compound & space group & system & theory & result & lab value \\
\hline
AuBe5-type ZrNi$_5$ & F-43m & Ag atom occupying a Ni lattice site (16-fold site), 5% Ag substitution & DFT (PBEsol) & lattice constant a 6.643 Å; mean distance from the doped site to its 16 nearest neighbours 2.814 Å; change in volume per atom 1.655 % & - \\
Ag3 Cs1 S2(100) surface & C2/m & 14.6 Å thick & PET-OMAD-S+D3(BJ) (machine-learned potential) & surface energy 0.91 J/m2 & - \\
Co1 Cu1 Ni1(100) surface & C2/m & 18.3 Å thick & DFT (PBEsol) & calculated band gap 0.00 eV & - \\
Ge1 Pb1 S3 & P2$_1$/c & isolated sheet, 2-layer & HSE06@PBE & calculated smallest direct gap 2.718 eV & bulk Ge1 Pb1 S3 (monoclinic, P21/c): band gap = 2.57 eV \\